* pyrochlore Y₂Ge₂O₇: DFT (r2SCAN) modulus of rigidity 124 GPa, Young's modulus 312 GPa
* 1T-SiTe₂: r2SCAN+rVV10 modulus of rigidity 12 GPa, Young's modulus 32 GPa
* Zr₄AlC₃ [No. 194]: DFT (r2SCAN) modulus of rigidity 125 GPa, Young's modulus 299 GPa
* AgHg₂InSe₄ [No. 121]: r2SCAN+rVV10 modulus of rigidity 12 GPa, Young's modulus 33 GPa
* Mn₂Fe₅ [No. 2]: DFT (r2SCAN) modulus of rigidity 60 GPa, Young's modulus 154 GPa
* SrCa2CdO4 [Cmmm]: r2SCAN+rVV10 modulus of rigidity 63 GPa, Young's modulus 162 GPa
* BaRhBi [Pnma]: DFT (r2SCAN) modulus of rigidity 23 GPa, Young's modulus 60 GPa
* CuPtSbS₂ [No. 36]: DFT (r2SCAN) modulus of rigidity 45 GPa, Young's modulus 118 GPa